First-principles data

dehydrated amorphous SiO$_{2}$ with strained, exposed Si sites and 1.4 free OH/nm², surface O atom (bonded to H and Si; donating an H bond to S; 1.3 Å below the adsorbate-free surface's top heavy atom) beside reacted EtSH (split into C2H5S (on Si) and H (on O)), at a coverage of 0.69/nm² by r²SCAN ΔSCF on r²SCAN+rVV10 geometries (remark: its lab check passed, but had no case like this; one small patch, and a learned potential made the glass; the surface is metastable, as it has a lower form; other products may be lower) -> binding energy E$_{b}$ of the oxygen 1s level with respect to the vacuum level of the surface without adsorbates (calibrated to one measured line) 537.62 eV, O 1s BE shift from the substrate signal -0.54 eV, initial-state part of BE(O 1s) − BE(substrate O 1s) -0.63 eV, final-state contribution to the O 1s core-level shift relative to the substrate peak 0.09 eV
amorphous HfO$_{2}$ film with Ti$_{3}$AlC(001) top and bottom electrodes, O atom (bonded to 3 Hf at 2.13 to 2.25 Å and 1 Ti at 2.31 Å; 2.4 Å into the amorphous HfO2 from the electrode's outer plane) in a stack by PBEsol ΔSCF on r²SCAN geometries (remark: atoms' shifts narrowly missed their lab check; one small model of the interface; the stack's own moments are left out; the oxide's binding energies are probably too high) -> Fermi-level-referenced O 1s binding energy (calibrated with one measured line) 531.44 eV
bare, unpassivated amorphous InGaZnO$_{4}$, O atom (bonded to 2 H, and to Zn of the surface; donating an H bond to O) of intact adsorbed H2O, at a coverage of 0.86/nm² by HSE06 ΔSCF on r²SCAN+rVV10 geometries (remark: its lab check passed, but had no case like this; one small patch, and a learned potential made the glass; at best metastable, as a reacted form is lower) -> binding energy E$_{b}$ of the oxygen 1s level with respect to the vacuum level of the surface without adsorbates (calibrated to one measured line) 539.64 eV, O 1s BE shift from the substrate signal 3.59 eV
OH-terminated m-HfO$_{2}$(-111) (terminal OH: 2.3 nm⁻², bridging OH: 2.3 nm⁻²), surface O atom (bonded to Hf, and to Hf of the adsorbate; accepting an H bond from O; 0.1 Å above the adsorbate-free surface's top heavy atom) beside the adsorbed product of the step O-H* + Hf(MeCp)2Me(OMe) → O-Hf(MeCp)2Me* + MeOH, at a coverage of 0.76/nm² by HSE06 ΔSCF on r²SCAN+rVV10 geometries (remark: its lab check passed, but had no case like this; the product may have lower forms) -> binding energy E$_{b}$ of the oxygen 1s level with respect to the vacuum level of the surface without adsorbates (calibrated to one measured line) 534.47 eV, O 1s BE shift from the substrate signal -0.73 eV